Computed values

According to r²SCAN, zinc-blende ZnS in F-43m has a ΔH_f of -0.98 eV atom⁻¹. In experiments on it, the formation enthalpy is -202.92 kJ/mol, or -1.0516 eV/atom (sphalerite, 298.15 K). At the PBEsol level, CuPt-ordered Ga2PAs in R3m shows a ΔH_f of -0.35 eV atom⁻¹. According to r²SCAN, CsLuAg8Sb4 in C2/m has a ΔH_f of -0.14 eV atom⁻¹. At the rSCAN level, hexagonal ReSSe in P-6m2 (remark: doubtful: it includes the strain energy of another functional's geometry) shows a ΔH_f of -0.22 eV atom⁻¹. According to PBE, Cd8S4Te3Se in P3m1 has a ΔH_f of -0.53 eV atom⁻¹. According to PBEsol, hexagonal Zn4InGaO7 in P6_3/mmc (remark: doubtful: it includes the strain energy of another functional's geometry) has a ΔH_f of -1.57 eV atom⁻¹. According to WC, Sn2HfTiO6 in I4mm (remark: doubtful: it includes the strain energy of another functional's geometry) has a ΔH_f of -2.40 eV atom⁻¹. According to PBEsol, tetragonal BiScO3 in P4mm (remark: doubtful: it includes the strain energy of another functional's geometry) has a ΔH_f of -2.32 eV atom⁻¹. At the r²SCAN level, monoclinic In4AlSbAs4 in Cm shows a ΔH_f of -0.39 eV atom⁻¹. According to PET-OMat-S (machine-learned potential), tetragonal SrPd2BiP in I4mm has a ΔH_f of -0.64 eV atom⁻¹. According to PBEsol+D3(BJ), orthorhombic NaMgHBr2 in Pmmm has a ΔH_f of -1.34 eV atom⁻¹. According to PBE+D3, monoclinic Mg2GeSiN4 in Pc has a ΔH_f of -1.07 eV atom⁻¹.